DFT results

V3Au5 [Amm2]
functional: PET-OMat-S (machine-learned potential)
remark: without LO-TO splitting
highest phonon wavenumber at q = 0 (without LO–TO splitting): 203 1/cm

Ti4Fe [I4/m]
functional: MACE-MPA-0 (machine-learned potential)
remark: without LO-TO splitting
highest phonon wavenumber at q = 0 (without LO–TO splitting): 227 1/cm

In4AlP4Sb [Imm2], uniaxially strained by -0.75% along [010]
functional: DFT-r2SCAN
remark: without LO-TO splitting
highest phonon wavenumber at q = 0 (without LO–TO splitting): 397 1/cm

Al6As5Sb [C222], P = 1 GPa
functional: DFT-PBEsol
remark: without LO-TO splitting
highest phonon wavenumber at q = 0 (without LO–TO splitting): 380 1/cm

Ba2SeH2 [P-3m1], P = 2 GPa
functional: r²SCAN+D4
remark: without LO-TO splitting
highest phonon wavenumber at q = 0 (without LO–TO splitting): 802 1/cm

omega-Fe [P6/mmm]
functional: HSE03
remark: without LO-TO splitting
highest phonon wavenumber at q = 0 (without LO–TO splitting): 248 1/cm

Y2In2Se5S [Cm], uniaxially strained by -4.5% along [001]
functional: r²SCAN+D3(BJ)
remark: without LO-TO splitting
highest phonon wavenumber at q = 0 (without LO–TO splitting): 297 1/cm

Hf2SnS4TeSe [Cm], +3.38% shear strain between [100] and [010]
functional: rVV10
remark: without LO-TO splitting
highest phonon wavenumber at q = 0 (without LO–TO splitting): 304 1/cm

SnZr3STe7 [P3m1]
functional: r²SCAN+rVV10
remark: without LO-TO splitting
highest phonon wavenumber at q = 0 (without LO–TO splitting): 269 1/cm

NaGeO6I [P312], (0001)-plane biaxial strain: -2%
functional: DFT-r2SCAN
remark: without LO-TO splitting
highest phonon wavenumber at q = 0 (without LO–TO splitting): 736 1/cm

AgCdSeF [P4/nmm]
functional: SevenNet-0 (machine-learned potential)
remark: without LO-TO splitting
highest phonon wavenumber at q = 0 (without LO–TO splitting): 264 1/cm

Mg3ZnSi2O8 [Cm], uniaxially strained by +3% along [001]
functional: rigid-ion Morse (force field)
remark: without LO-TO splitting
highest phonon wavenumber at q = 0 (without LO–TO splitting): 871 1/cm

InB4NAs4 [R3m], +2.4% biaxial strain in the (10-10) plane
functional: DFT-r2SCAN
remark: without LO-TO splitting
highest phonon wavenumber at q = 0 (without LO–TO splitting): 894 1/cm

Pd3FeAg2 [P4/mmm]
functional: HSEsol
remark: without LO-TO splitting
highest phonon wavenumber at q = 0 (without LO–TO splitting): 247 1/cm

Ta4AlGe [I422]
functional: PET-OMAD-S (machine-learned potential)
remark: without LO-TO splitting
highest phonon wavenumber at q = 0 (without LO–TO splitting): 416 1/cm

CaLaRhNi [Amm2]
functional: DFT-r2SCAN
remark: without LO-TO splitting
highest phonon wavenumber at q = 0 (without LO–TO splitting): 199 1/cm